Computed values

- trigonal Al3InAs2P2 [P3m1, no. 156]: DFT (LDA) directionally averaged hole effective mass (harmonic mean) 0.300 m₀
- rhombohedral Ti3La4O12 [R-3, no. 148], +0.8% biaxial strain in the (0001) plane: DFT (PBEsol) directionally averaged hole effective mass (harmonic mean) 1.186 m₀, strain energy Es 1.479 meV/atom, mean biaxial stress (tension positive) 2.690 GPa
- C5Cl2BrI2N [P21/c]: HSE06+D3(BJ) (remark: doubtful) directionally averaged hole effective mass (harmonic mean) 2.183 m₀
- AgHf2N3 [P-3m1]: DFT (r2SCAN) directionally averaged hole effective mass (harmonic mean) 1.045 m₀
- SrCuSF [P4/nmm], -3.6% uniaxial strain along [001]: DFT (r2SCAN) (remark: doubtful) directionally averaged hole effective mass (harmonic mean) 1.045 m₀
- monoclinic GaInTeS [Cm, no. 8], Cm order with 50% unlike pairs: rev-vdW-DF2 (remark: doubtful: the gap is so narrow that the bands may be inverted) directionally averaged hole effective mass (harmonic mean) 0.298 m₀
- rocksaline WMgN2, +2% biaxial strain in the (0001) plane: DFT (PBEsol) directionally averaged hole effective mass (harmonic mean) 0.351 m₀, strain energy Es 16.32 meV/atom, mean biaxial stress (tension positive) 13.76 GPa
- monoclinic C5FeO5 [C2/c, no. 15], at 1 GPa: r2SCAN+D3(BJ) (remark: doubtful) directionally averaged hole effective mass (harmonic mean) 5.737 m₀
- triclinic C26H34N4 [P-1, no. 2], at 3 GPa: SCC-DFTB+LJ (tight binding) (remark: doubtful) directionally averaged hole effective mass (harmonic mean) 4.064 m₀
- C2N2Te [Cmce]: HLE16 directionally averaged hole effective mass (harmonic mean) 1.813 m₀
- Cs4Au2SbP [Amm2]: rSCAN directionally averaged hole effective mass (harmonic mean) 0.998 m₀
- orthorhombic Li2RbBrCl2 [Immm, no. 71], -0.8% uniaxial strain along [010]: N12-SX (remark: doubtful) directionally averaged hole effective mass (harmonic mean) 1.520 m₀